DFT results

Q: What does RPBE on r2SCAN geometries give for Cr migration by the vacancy mechanism in Mo3Al (Pm-3n) (on Mo's site, paired with a vacancy of Mo) (remark: the same calculation in r2SCAN missed its lab check; an upper bound)?
A: The extrinsic diffusion activation energy (fixed vacancy concentration) is 2.91 eV.

Task: estimate the r2SCAN on HSE06 geometries result for hafnium-site calcium paired with copper in an interstitial position (Ca_Hf–Cu_i) in monoclinic HfO2 (P21/c, no. 14) (charge 0, spin 1/2, about C1 symmetry, nucleus: O with 1 Cu at 1.93 Å and 3 Hf at 2.14 to 2.21 Å, 1.93 Å from the atom with the most spin).
Answer: quadrupolar coupling constant χ of oxygen-17 -3.17 MHz and spin density integrated over the atom's Voronoi cell 0.098 electrons

Task: estimate the r2SCAN result for O2 as a molecular interstitial in an amorphous oxide with cation composition Ga:Zn = 1:5 (mean across sites adjacent to voids) (remark: a learned potential made the glass; not checked against measurements; it may sooner change its charge at most sites; a lower hop is often missed; one hop doesn't show how mobile it is).
Answer: lowest single-jump migration energy Em of O2 (charge 0) 1.59 eV

Q: What does optB88-vdW//rev-vdW-DF2 give for adsorbed Al(CH3)3 on the aluminum-terminated (110) surface of Al3Ta already bearing 8.6 CH3O per square nanometer (periodic surface cell of 1.4 square nanometres) (remark: the layer has a lower arrangement that the search missed; a rough estimate, and no saddle; the path's top lies elsewhere)?
A: The molecular penetration barrier of the covering layer, gas-phase reference is 1.86 eV.

Q: What does PBEsol on HSE06 geometries give for gallium-site zinc paired with lithium in an interstitial position (Zn_Ga–Li_i) in monoclinic Ga2O3 (charge +2, spin 1, on the Ga site with 4 O at a mean 1.84 Å, about Cs symmetry, nucleus: Ga with 4 O at 1.82 to 1.89 Å, 1.89 Å from the atom with the most spin, mean of 2 alike)?
A: The ⁶⁹Ga quadrupolar coupling constant CQ is 19.2 MHz and the spin density integrated over the atom's Voronoi cell is -0.004 electrons.

Q: What does r2SCAN give for one O atom captured by the Zr monovacancy in ZrB2 (P6/mmm, no. 191) (O adjacent to 2 B)?
A: The smallest ħω of the three localized O modes in a rigid host lattice is 59 meV, the second-lowest of the three local vibrational mode energies of O (host atoms fixed) is 65 meV and the highest vibrational mode energy ħω of O (host atoms fixed) is 73 meV.

Q: What does r2SCAN+rVV10//rev-vdW-DF2 give for the reaction CCCH2O* → CH2CC* + O* on Ir(100) (remark: the same calculation in rev-vdW-DF2 missed its lab check)?
A: The activation energy from the adsorbed reactant is 0.92 eV.

Q: What does transition-state theory with Eckart tunneling on PW6B95-D3(BJ)//ωB97X-D3(BJ) give for the gas-phase ligand exchange WH2Cp2 + Al(N(CH3)2)3 → WH(N(CH3)2)Cp2 + AlH(N(CH3)2)2 (remark: not checked against measurements)?
A: The log₁₀ of the second-order rate constant (cm³ molecule⁻¹ s⁻¹) in the infinite-pressure limit at 100 °C is -29.9, the log₁₀ of the second-order rate constant (cm³ molecule⁻¹ s⁻¹) in the infinite-pressure limit at 200 °C is -27.1, the log₁₀ of the second-order rate constant (cm³ molecule⁻¹ s⁻¹) in the infinite-pressure limit at 300 °C is -25.3 and the log₁₀ of the second-order rate constant (cm³ molecule⁻¹ s⁻¹) in the infinite-pressure limit at 400 °C is -23.9.

Task: estimate the RPBE ΔSCF on r2SCAN+rVV10 geometries result for an In atom (bonded to 3 C, and to N of the surface) of intact adsorbed InMe3 on clean c-TaN(100) with a distorted structure (adsorbate coverage of 0.65 per nm²) (remark: its lab check passed, but had no case like this; the thin slab distorts; the surface is metastable, as it has a lower form; the slab is probably too thin, so it may be 0.4 eV off; its calibration, in a metal, may not carry over; at best metastable, as a reacted form is lower).
Answer: In 3d5/2 core-level binding energy (CLBE, Fermi-level reference, aligned to one measured peak) 445.07 eV

Q: What does HSE06 (partly with r2SCAN force constants) + T-matrix and Boltzmann transport give for cobalt in an interstitial position (Co_i) in GaAs (defect conc. 1E20/cm3, q = +1, 2 unpaired e⁻, excl. free-carrier scattering) (remark: the same calculation in r2SCAN missed its lab check on dopants that give free carriers; the defect's scattering is probably a little low; leaves out scattering by the defect's spin or reorientation)?
A: The LTC at room temperature with the defect modelled as massless and altering only the interatomic force constants is 39.5 W/m·K.

Task: estimate the HSE06 on r2SCAN geometries result for an O atom (bonded to 1 In and 2 Ga; 2.57 Å from the defect) at interstitial H (charge -1; as a hydroxyl; nearest metals Ga at 2.5 Å, In at 2.6 Å, In at 2.7 Å, Zn at 2.8 Å and In at 2.8 Å) in non-crystalline In–Ga–Zn oxide with [In]:[Ga]:[Zn] = 3:1:1 (remark: such values missed their lab check; a learned potential made the glass; it may ionize in a larger cell; metals trap two of the electrons, and in HSE06 such forms are almost never as stable as charge +1).
Answer: ¹⁷O QCC (C_Q) 4.87 MHz

Q: What does r2SCAN give for an In atom (bonded to 6 O and 1 H; to 7 O without the defect; 2.14 Å from the defect) at an O vacancy holding one H (charge -1; as H on metal; the missing O was bonded to 3 In and 1 Zn; nearest metals In at 1.9 Å, Zn at 2.2 Å, In at 2.3 Å, In at 2.5 Å and Ga at 3.2 Å) in amorphous In-Ga-Zn oxide (In:Ga:Zn = 4:1:1) (remark: not checked against measurements; a learned potential made the glass; it may ionize in a larger cell; metals trap two of the electrons, and in HSE06 such forms are almost never as stable as charge +1; without the cell's charged background, about 0.2 eV higher per unit of positive charge; with the core hole its sign may differ)?
A: The In 1s XPS binding energy shift (initial-state approximation) referenced to the mean of all In sites in the defect-free film is 0.13 eV and the initial-state contribution to the In 1s binding energy shift, referenced to the same atom with no defect present is 0.09 eV.

Task: estimate the rev-vdW-DF2 result for an ordered monolayer of the amine C18H39N (R-NH2 → RNH2*, R = octadecyl) on unmodified rhodium (111) (4.6 molecules/nm², 2 per cell) (remark: this kind of calculation missed its lab check).
Answer: monolayer thickness (top atom of the uncoated surface to top atom of the molecules, excluding H) 20.5 angstrom

Task: estimate the PBEsol result for Y:Hf0.5Zr0.5O2 in the antipolar Pbca phase, 12.5 cation% Y, with compensating V_O on 3.12% of O sites (-2% biaxial strain relative to the polar phase's (111) plane, lowest-energy orientation for this phase, one Hf14Zr14Y4O62 SQS cell) (remark: not checked against measurements).
Answer: ΔE relative to the polar Pca2_1 film 6.9 meV per formula unit

Task: estimate the r2SCAN result for an W atom dissolved interstitially in amorphous GeSe (charge +4, Fermi level at the gap centre, ⟨lowest-energy site⟩ averaged over the simulation cells) (remark: not checked against measurements; a learned potential made the glass).
Answer: solution energy relative to bulk W 2.63 eV and formation energy with μ_W set to the energy of an isolated W atom -5.29 eV

Q: What does r2SCAN+rVV10 give for the band of the Si-O stretch of OH bonded to Si (mixed with the motion of the slab's own bonds; the lower in wavenumber of 2 such; one mode per cell) at the reacting site before the step Al-O-H* + Hf(NMe2)4 → Al-O-Hf(NMe2)3* + HNMe2 (earlier: AlMe3 monomer binds at O-H and loses Me as CH4, then H2O replaces the grafted group's Me with OH, releasing CH4 (twice)) on hydroxylated (101) face of α-cristobalite SiO2 with 4.9 OH nm⁻² present as single silanols (slab model with a cell area of 1.6 nm²) (remark: not checked against measurements)?
A: The absolute IR intensity A per cell (E-field perpendicular to the surface) is 18 km/mol.

Task: estimate the RPBE//r2SCAN+rVV10 result for the reaction Zr* + F* + C2H6(g) → Zr(C2H5)* + HF(g) at a top Zr atom (originally bonded to 6 F) on amorphous-phase ZrF4 (in-plane supercell area: 1.39 nm2) (remark: not checked against measurements; one site of one small amorphous model).
Answer: ΔE_uptake of the ligand 2.38 eV

Task: estimate the r2SCAN+rVV10//rev-vdW-DF2 result for the dissociation of adsorbed HI into adsorbed H and I on Mo(110) with 1.8 preadsorbed CH2CHCHCH2 per nm² (periodic surface cell of 1.12 square nanometres) (remark: the same calculation in rev-vdW-DF2 missed its lab check on clean surfaces' barriers; the layer has a lower arrangement that the search missed; the saddle is mainly another motion than the bond's breaking).
Answer: activation energy from the adsorbed reactant 0.15 eV and Ea of the reverse step, with the products adsorbed apart as the reference 3.10 eV

Task: estimate the ωB97M-V/SMD//B3LYP-D4 result for the conversion of NH2OH and GeH(OH)(SiH3)2 to GeH(OH)(ONH2)(SiH3) and SiH4 in an aqueous medium (1 M undissociated species in pure water, implicit solvent only) (remark: checked against only a few measurements).
Answer: free energy of reaction ΔGr (T = 25 °C) -26.1 kJ mol⁻¹ and electronic reaction energy -22.7 kJ mol⁻¹

Q: What does HSE06 give for La on Zr's site next to W on Hf's site in HfZrO4 (Pc) (polar orthorhombic phase, Hf and Zr in alternate (001) planes, charge -3, spin 1, about C1 symmetry, nucleus: O with 2 Zr at 2.14 to 2.22 Å, 1 W at 2.21 Å and 1 Hf at 2.24 Å, 2.21 Å from the atom with the most spin)?
A: The principal component of A(¹⁷O) with the smallest absolute value is 0.65 MHz, the oxygen-17 hyperfine interaction tensor eigenvalue with the middle absolute value is -4.22 MHz, the principal component of A(¹⁷O) with the largest absolute value is -7.07 MHz and the core-polarisation term of the isotropic ¹⁷O HFCC is 1.59 MHz.

Q: What does HISS give for nitrogen-site fluorine paired with gallium-site scandium (F_N–Sc_Ga) in GaN (spin-polarized, total moment 0 μB at charge state +2 and 1 μB at charge state +1) (remark: one charge is never the lowest (negative U); from an extrapolated curve; such values missed their lab check)?
A: The Franck–Condon energy EFC in final charge state +1, from the ground-state geometry of initial charge state +2 is 1.64 eV.

Task: estimate the PBE0-D3(BJ) on r2SCAN+rVV10 geometries result for the reaction Ga-O + HBr → Ga-Br + H-O of one molecule with one Ga-O bond in amorphous phase of InGaZnO4 (at a 1.84 Å scissile bond chosen as representative, where the attacked gallium has 4 O ligands and the leaving oxygen binds 2 Ga and 1 Zn at 115° and 122° to the bond) (remark: the same calculation in r2SCAN+rVV10 missed its lab check on reaction energies; a learned potential made the glass; other bonds change too; the search is unsure in glasses with a metal; the molecule splits at another bond first; the attacked bond doesn't fully break).
Answer: reaction energy relative to the gas-phase molecule and the pristine glass (negative = exothermic) 1.53 eV

Q: What does r2SCAN give for Mo-for-Ti substitutional defect at the coincidence heterointerface between C54 TiSi2(001) and Si-terminated 3C-SiC(111) (substituting on the most open Ti site, one solute atom per 0.59 nm², matched at 3:7 surface cells, rotated by 10.7°, SiC strained by 1.6% and 1%, with a the shortest axis and c the longest) (remark: not checked against measurements; an idealized interface, with no sites tried inside the SiC)?
A: The E_seg vs. substitutional solute in bulk TiSi2 (E_seg < 0: segregation favored) is 0.46 eV.

Task: estimate the PBEsol on HSE06 geometries result for aluminum-site ruthenium (Ru_Al) in alpha-Al2O3 (charge +1, spin 1, about C1 symmetry, nucleus: Ru with 6 O at 1.93 to 1.99 Å, part of the defect and with the most spin) (remark: not checked against measurements).
Answer: ¹⁰¹Ru quadrupole coupling constant CQ 224 MHz